palladium(IV) oxide [R-3m, No. 166], using the NiO2 cell parameters by optPBE-vdW => computed lowest direct bandgap 1.251 eV
Cu2InAlO4 [C2/m, No. 12] by PBEsol+U => computed lowest direct bandgap 2.054 eV
SrZnAsI [R-3m] by HSE06+D3(BJ) => computed lowest direct bandgap 1.361 eV
MgZn2S3 [P3m1] by HSE12 => computed lowest direct bandgap 3.931 eV
Cd5SSeTe3 [R3m, No. 160], +1.6% [0001] uniaxial strain by mTASK => computed lowest direct bandgap 1.508 eV
Ag2CdGeSe2Te2 [Fmm2, No. 42] by hybrid DFT (HSE06) => computed lowest direct bandgap 0.444 eV
sodium lanthanum oxide [R3m, No. 160] by hybrid DFT (HSE06) => computed lowest direct bandgap 5.450 eV
lanthanum sesquioxide [R-3, No. 148] by hybrid DFT (HSE06) => computed lowest direct bandgap 5.156 eV; vs lab value: La2O3 (C-form, Ia-3): optical gap = 5.6 eV (film, onset of strong absorption, UV absorption edge)